formula	case	theory	mean nearest-neighbour (NN) spacing [angstrom]	distance between the outermost atomic planes [angstrom]	nearest-neighbor distance between a substituted site and the rest of the film [angstrom]
MnAg$_{3}$F$_{7}$	film, in (010) orientation,, roughly 11 angstroms thick, using the ordered phase's crystallographic axes, outermost silver atoms replaced by copper	DFT (PBEsol)	1.943	9.477	1.915
AgBr (silver bromide)	film, in (110) orientation,, ~14 Å thick, outermost Ag replaced by Na	DFT (PBEsol)	2.813	12.36	2.803